Formula	Space group	System	Theory	Remark	Result
α-quartz SiO<sub>2</sub>	P3<sub>2</sub>21	Zn replacing Si, total spin moment of 1 μB in the +1 charge state and 0 μB in the 0 charge state, with a metastable structure in the +1 charge state	DFT-r2SCAN	it has rearranged away from the named sites; the same atoms are lower as another defect; the spin is unsure; such values missed their lab check	lattice relaxation energy in charge state 0, starting from the relaxed structure of charge state +1 1.00 eV
alpha-Al<sub>2</sub>O<sub>3</sub>	R-3c	Se replacing O, M<sub>tot</sub> = 0 μ_B at q = +2, M<sub>tot</sub> = 1 μ_B at q = +1	DFT-HSE06	one charge is never the lowest (negative U); a lower electronic state was found; such values missed their lab check	lattice relaxation energy in charge state +2, starting from the relaxed structure of charge state +1 2.19 eV; lattice relaxation energy in charge state +1, starting from the relaxed structure of charge state +2 2.70 eV
m-HfO<sub>2</sub>	-	Re replacing Hf, M<sub>tot</sub> = 3 μ_B at q = 0, M<sub>tot</sub> = 2 μ_B at q = -1	DFT-HSE06	such values missed their lab check	lattice relaxation energy in charge state 0, starting from the relaxed structure of charge state -1 0.85 eV; HR factor, q = 0, starting at the q = -1 geometry 16; effective mode energy in charge state 0, one-dimensional 0/-1 configuration coordinate 46 meV; lattice relaxation energy in charge state -1, starting from the relaxed structure of charge state 0 0.81 eV; HR factor, q = -1, starting at the q = 0 geometry 16; effective mode energy in charge state -1, one-dimensional 0/-1 configuration coordinate 43 meV
beta-Ga<sub>2</sub>O<sub>3</sub>	C2/m	As replacing O, O site with Ga coordination number 3 and average bond distance 1.91 Å, supercell moment 1 μB for charge +2, 0 μB for charge +1, metastable atomic arrangement for charge +1	DD-r²SCAN	one charge is never the lowest (negative U); such values missed their lab check	lattice relaxation energy in charge state +2, starting from the relaxed structure of charge state +1 1.16 eV; HR factor, q = +2, starting at the q = +1 geometry 35; effective mode energy in charge state +2, one-dimensional +2/+1 configuration coordinate 27 meV; lattice relaxation energy in charge state +1, starting from the relaxed structure of charge state +2 1.18 eV; HR factor, q = +1, starting at the q = +2 geometry 35; effective mode energy in charge state +1, one-dimensional +2/+1 configuration coordinate 28 meV
diamond cubic Si	Fd-3m	H on Si's site	DFT-HSE06	unreliable, as a larger cell changes the relaxation energy greatly; this method missed its lab check on levels	structural relaxation energy after a defect of charge -1 captures a hole 0.33 eV; mean energy of the phonons coupled to hole capture by a centre of charge -1 41 meV
4H-SiC	-	Ga replacing Si, at the h site of Si, total magnetic moment 1 μ_B for q = 0 and 0 μ_B for q = -1	HISS	such values missed their lab check	lattice relaxation energy in charge state 0, starting from the relaxed structure of charge state -1 0.31 eV; HR factor, q = 0, starting at the q = -1 geometry 6.0; effective mode energy in charge state 0, one-dimensional 0/-1 configuration coordinate 42 meV; lattice relaxation energy in charge state -1, starting from the relaxed structure of charge state 0 0.55 eV; HR factor, q = -1, starting at the q = 0 geometry 9.0; effective mode energy in charge state -1, one-dimensional 0/-1 configuration coordinate 56 meV
alpha-GaN	-	Pt replacing Ga, M<sub>tot</sub> = 1 μ_B at q = +2, M<sub>tot</sub> = 2 μ_B at q = +1	HISS	such values missed their lab check	lattice relaxation energy in charge state +2, starting from the relaxed structure of charge state +1 0.57 eV; HR factor, q = +2, starting at the q = +1 geometry 14; effective mode energy in charge state +2, one-dimensional +2/+1 configuration coordinate 34 meV; lattice relaxation energy in charge state +1, starting from the relaxed structure of charge state +2 0.63 eV; HR factor, q = +1, starting at the q = +2 geometry 15; effective mode energy in charge state +1, one-dimensional +2/+1 configuration coordinate 36 meV
β-Si<sub>3</sub>N<sub>4</sub>	-	Os replacing Si, M<sub>tot</sub> = 0 μ_B at q = -2, M<sub>tot</sub> = 1 μ_B at q = -3	DFT-r2SCAN	one charge is never the lowest (negative U); the spin is unsure; such values missed their lab check	lattice relaxation energy in charge state -2, starting from the relaxed structure of charge state -3 1.17 eV; HR factor, q = -2, starting at the q = -3 geometry 25; effective mode energy in charge state -2, one-dimensional -2/-3 configuration coordinate 40 meV; lattice relaxation energy in charge state -3, starting from the relaxed structure of charge state -2 0.85 eV; HR factor, q = -3, starting at the q = -2 geometry 21; effective mode energy in charge state -3, one-dimensional -2/-3 configuration coordinate 33 meV